DFT results

| compound | symmetry | case | method | remark | surface energy [J/m2] |
|---|---|---|---|---|---|
| CuAlSe2 | P42/m | (101) surface, 16.7 Å film | PBEsol+D3(BJ) | doubtful: it includes the strain energy of another functional's geometry | 0.6 |
| orthorhombic Ga2 In3 P1 Sb4 | #44 | (100)-oriented surface, 8.8 Å film | hybrid DFT (HSE06) | doubtful: it includes the strain energy of another functional's geometry | 0.4 |
| hexagonal Au1 Cu1 Pt2 | #194 | (11-20)-oriented surface, 4.1 Å film | DFT-PBEsol | - | 2.0 |
| rhombohedral Au2 Sn3 | #167 | (10-10)-oriented surface, 8.4 Å film | hybrid DFT (HSE06) | doubtful: it includes the strain energy of another functional's geometry | 0.4 |